Simulation summary

[DFT-PBEsol] orthorhombic WMoSi4(1 0 0) surface in Cmmm, slab thickness = 11.2 Å (remark: doubtful: it includes the strain energy of another functional's geometry): specific surface energy = 2.6 J/m2
[DFT-PBEsol] monoclinic NbWS4 in Cm, 2D sheet, 1L: average DOS within approximately ±0.2 eV of the Fermi level = 0.459 states/eV per atom